Calculated properties

| formula | symmetry | system | functional | remark | result |
|---|---|---|---|---|---|
| reaction Mo(CH2CHCH2)Cp(CO)2* → Mo(CH2CHCH)Cp(CO)2* + H* on Mo(110) precovered with 4.6 NH per nm² | - | surface cell area 1.75 nm² | optB88-vdW//rev-vdW-DF2 | the same calculation in rev-vdW-DF2 missed its lab check on clean surfaces' barriers; the barrier may be too high, as the path starts above the reactants' lowest state | activation energy from the adsorbed reactant 1.19 eV; transition-state energy referenced to the vapor-phase reactant -3.27 eV; ΔEa,app (covered − clean), with gas-phase reference states 0.83 eV |
| CHF3 adsorbed on bare GaN(10-10) | - | coverage 1.01 per nm², intact | r2SCAN+rVV10 | - | q_ads (Bader, net) -0.03 e; ΔE_vac on adsorption -0.10 eV |
| wurtzite AlN | P63mc | Zr on Al's site next to Zr on Al's site, charge +1, spin 1/2, about Cs symmetry, nucleus: Al with 4 N at 1.86 to 1.90 Å, 3.15 Å from the atom with the most spin, mean of 2 alike | HSE06 | the isotropic part lacks core polarization | smallest-magnitude principal value of the ²⁷Al hyperfine tensor 12.4 MHz; ²⁷Al principal hyperfine constant Aii (middle in magnitude) 12.6 MHz; ²⁷Al principal hyperfine constant Aii (largest in magnitude) 14.8 MHz |
| copper (110) (clean starting surface, added sulfur coverage 8.4 nm⁻²) | - | recoil ejection of S from the surface, 0.72 nm² slab at 0 K, outermost S launched along the outward normal, 4 bonds to substrate Cu | r2SCAN | - | mean S–Cu anchoring bond length, pre-kick 2.27 Å; QTAIM charge of the kicked S atom prior to the kick -0.64 e; avg. Bader charge (bonded Cu neighbors, pre-kick) 0.37 e |
| NO on Ti₅Si₃(0001) with mixed Si/Ti termination | - | surface cell area 1.44 nm² | r2SCAN+rVV10//rev-vdW-DF2 | not checked against measurements; run without spin, with rev-vdW-DF2's change with spin added; the program warned about an electronic state | average adsorption energy per adsorbate at a coverage of 0.7 nm⁻² (negative if bound) -4.82 eV; average adsorption energy per adsorbate at a coverage of 1.4 nm⁻² (negative if bound) -4.82 eV; average adsorption energy per adsorbate at a coverage of 4.2 nm⁻² (negative if bound) -3.68 eV; average adsorption energy per adsorbate at a coverage of 5.6 nm⁻² (negative if bound) -3.37 eV; average adsorption energy per adsorbate at a coverage of 6.9 nm⁻² (negative if bound) -3.15 eV |
| OZn | - | Se dopant on an O site, energetically preferred configuration in each charge state | HSEsol | not checked against measurements | relaxation volume (charge state +1, electron reservoir at the VBM) 16.5 Å^3; charge-state +1 relaxation volume, Fermi level pinned to the conduction band edge 18.9 Å^3; change in formation energy per unit tensile biaxial strain in the (001) plane for charge state +1 with the Fermi level at the valence band maximum -218 meV/%; dE_f/dε (uniaxial stress ∥ [100], tensile ε > 0, q = +1, EF = E_VBM) -60 meV/% |
| antipolar orthorhombic (Pbca) ZrO2 with La on 12.5% of the cation sites and W on 6.25% of the cation sites | - | stress-free, one quasi-random Zr26La4W2O64 cell | r2SCAN+rVV10 | not checked against measurements | minimum pseudocubic lattice parameter 5.115 Å; bpc (apc ≤ bpc ≤ cpc) 5.153 Å; longest pseudocubic axis 5.320 Å |
| hydroxylated α-Al2O3(0001), with 15.3 bridging OH per nm² | - | band of the O-H stretch of hydrogen-bonded OH bonded to two Al and Hf (2 modes per cell) at the reacting site after the step O-H* + HfBr4 → O-HfBr3* + HBr, 1.4 nm² cell | PBEsol | not checked against measurements; the product may have lower forms; rough, from few k-points | IR intensity per cell summed over both in-plane directions 2100 km/mol |
| interstitial H in non-crystalline In-Ge oxide of metal ratio In:Ge = 5:1 | - | - | HISS | a learned potential made the glass; not checked against measurements; some of its traps are shallow in r2SCAN, and may ionise in a larger cell | SD over sites of E(OH beside 2 trapped e⁻) − E(hydride) at q = -1 0.48 eV |
| tetragonal (P42/nmc) Hf₀.₅Zr₀.₅O₂ doped with Mg on 3.12% of the cation sites, with compensating vacancies on 1.56% and uncompensated vacancies on 1.56% of the O sites | - | 0 GPa, Zr₁₆Hf₁₅MgO₆₂ quasirandom supercell, single configuration | r2SCAN+rVV10 | this method missed its lab check; the cell is held, and may deform if free; linear only in small fields; functionals disagree widely; the atoms moved further after the cell was relaxed, which leaves some stress | average clamped static dielectric constant 94.6; smallest principal component of the clamped static dielectric tensor 19.0; intermediate principal static dielectric constant at constant strain 59.1; highest principal component of the static clamped-strain permittivity 205.7 |
| clean (110) face of InAs | - | reaction Sb(CH3)3(g) → Sb(CH3)2* + CH3* (dissociative adsorption; Sb(CH3)2 goes to the As atom and CH3 to the In atom) at two bonded surface atoms (bare In and bare As), 1.57 nm² surface cell | rev-vdW-DF2//r2SCAN+rVV10 | r2SCAN+rVV10 missed its lab check on barriers; a higher saddle may lie on the way | activation energy from the adsorbed state 1.84 eV; TS energy vs. separated reactants 1.01 eV; activation energy of the reverse reaction 1.87 eV |
| homogeneous gas reaction in which WH₃Cl₃ and SiH₄ swap ligands to yield WH₄Cl₂ and SiH₃Cl | - | - | transition-state theory with Eckart tunneling on r2SCAN-D4//ωB97X-D3(BJ) | not checked against measurements | common logarithm of the high-pressure limiting rate coefficient in cm³ molecule⁻¹ s⁻¹ at 100 °C -22.5; common logarithm of the high-pressure limiting rate coefficient in cm³ molecule⁻¹ s⁻¹ at 200 °C -20.5; common logarithm of the high-pressure limiting rate coefficient in cm³ molecule⁻¹ s⁻¹ at 300 °C -19.2; common logarithm of the high-pressure limiting rate coefficient in cm³ molecule⁻¹ s⁻¹ at 400 °C -18.3 |
| wurtzite BeO | - | B dopant on a Be site, total magnetic moment 0 μB for q = -1 and 1 μB for q = -2 | HSE06 | it has rearranged away from the named sites; one charge is never the lowest (negative U); from an extrapolated curve; such values missed their lab check | Franck–Condon relaxation energy in charge state -2 after a vertical transition from charge state -1 3.92 eV; Huang-Rhys parameter for charge state -2, from the relaxed geometry of charge state -1 69 |
| Si₂Ti | #63 | interstitial N atom, most stable position, N coordination: 3 Si + 2 Ti, N source: N₂(g) | r2SCAN | not checked against measurements | E_sol (no ZPE) 1.12 eV; ZPE-corrected solution energy 1.16 eV |
| 4H-SiC | P63mc | Ga on Si's site next to O on C's site, 4H polytype, charge 0, spin 1/2, on the hexagonal site of Si and the quasi-cubic site of C, about C1 symmetry, nucleus: Si with 4 C at 1.88 to 1.89 Å, 2.9 Å from the atom with the most spin | HSE06 | - | Voronoi spin population of the atom 0.029 electrons; s-orbital spin population in the atom's PAW sphere 0.003 electrons; p-orbital spin population in the atom's PAW sphere 0.002 electrons; d-orbital spin population in the atom's PAW sphere 0.007 electrons |
| the reaction SiCl4* → SiCl3* + Cl* on Ru/Si-terminated CsCl-type RuSi(110) precovered with 12.3 O per nm² | - | 0.97 nm² cell | harmonic transition-state theory on optB88-vdW//rev-vdW-DF2 | the same calculation in rev-vdW-DF2 missed its lab check on clean surfaces' barriers; the layer has a lower arrangement that the search missed; the surface itself rearranges; counts from the reactant's rearranged layer; the search may have missed a lower arrangement of the layer; may include a further rebuilding of the surface; only an estimate, as no saddle converged; may be too fast, as any rise to the separated fragments isn't counted; DFT didn't follow the whole path | base-10 logarithm of the reaction probability per incident gas molecule at 300 °C, if not blocked by the layer -16.5 |
| monoclinic O₂Zr | #14 | Cl dopant on an O site paired with a F dopant on an O site, charge +1, spin 1/2, on the O site with 3 Zr at a mean 2.09 Å and the O site with 3 Zr at a mean 2.09 Å, about C1 symmetry, nucleus: Zr with 7 O at 2.05 to 2.26 Å, 3.23 Å from the atom with the most spin | DD-PBE0 on HSE06 geometries | hardly checked against measurements for such a metal; much of the isotropic part may be the PAW potential's error; the isotropic part is numerically unsure by about 3 MHz; the orbital term is left out, and may be large; the isotropic part lacks core polarization | ⁹¹Zr isotropic hyperfine coupling constant 5.07 MHz |
| bixbyite O₃Y₂ | - | Hf dopant on an Y site paired with an O interstitial, charge 0, spin 1/2, on the Y site with 6 O at a mean 2.28 Å, about C1 symmetry, nucleus: Y with 6 O at 2.25 to 2.30 Å, 4.15 Å from the atom with the most spin | DD-PBE0 on HSE06 geometries | this charge is never the stable one | Voronoi spin population of the atom 0.004 electrons |
| an adatom of Mn on free-standing monolayer 2H-WS2 | - | - | dielectric-dependent range-separated hybrid r2SCAN | - | ground-state charge for electron chemical potential at midgap 1 e; most positive stable charge state 1 e; smallest stable q (signed) 0.00 e |
| β-ZrF₄(100) + 1 ZrF₄ unit | - | reaction Zr* + 4 F* + 3 SiBr4(g) → ZrFBr3(g) + 3 SiFBr3(g) at the added Zr atom (originally bonded to 6 F), 1.54 nm² surface cell | ωB97M-V//r2SCAN+rVV10 | r2SCAN+rVV10 missed its lab check on which materials etch | overall reaction energy per atom removed 1.08 eV |
| amorphous In-Zn oxide (In:Zn = 5:1) | - | O atom (bonded to 3 In and 1 Zn; 3.74 Å from the defect) at interstitial H (charge -1; as H on metal; nearest metals In at 1.8 Å, Zn at 1.9 Å, In at 2.8 Å, Zn at 2.9 Å and In at 2.9 Å) | r2SCAN | such values missed their lab check; a learned potential made the glass; usually not the lowest form at this charge | C_Q(¹⁷O) -1.79 MHz; quadrupolar asymmetry parameter ηQ 0.27 |
| hexagonal La₂O₃ | - | Sr dopant on a La site paired with a vacancy on the O sublattice, energetically preferred configuration in each charge state | HSE06 | its two charges lie on unlike sites or axes; not checked against measurements | (0/+) charge transition level above the VBM 3.87 eV; d(ET − EV)/dp, +1/0 level 26 meV/GPa; pressure coefficient of EC − ε(+1/0) -21 meV/GPa |
| reaction MoH(Cp)* → Mo(Cp)* + H* on Si-terminated Mo5Si3(110) | - | - | optB88-vdW//rev-vdW-DF2 | the same calculation in rev-vdW-DF2 missed its lab check | activation energy from the adsorbed reactant 0.08 eV |
| MoSi₂ | #139 | boron displaced off-center from the molybdenum lattice site | RPBE | not checked against measurements; only metastable, as the same atoms are lower as a pair | E_f − E_f,min for B sites, Si-rich limit bounded by zero native defect formation energy 0.57 eV |